We ran r2SCAN on TbZnAsO (space group P4/nmm) (remark: 4f moments left out) and found that its net magnetic moment μ is 0.00 Bohr magnetons per atom.
When the (301) surface of Pd6CuSn2 (space group P42/mnm) is calculated with RPBE (remark: on (301), nearest to Cu and Pd), the RPBE activation energy for CO2 dissociation from the gas phase is 1.82 eV, the final-state energy EFS for CO2 dissociation (adjacent fragments, RPBE) is 0.89 eV and the transition-state energy ETS for dissociative adsorption of CO2 with the RPBE functional is 1.82 eV.